{"formula": "Hf0.75Zr0.25O2, o-phase, Pbca, antipolar", "case": "zero external stress, random alloy modelled by one Hf24Zr8O64 SQS", "xc": "DFT-PBEsol", "remark": "not checked against measurements", "energy relative to the polar orthorhombic Pca2_1 phase [meV per formula unit]": -15.4}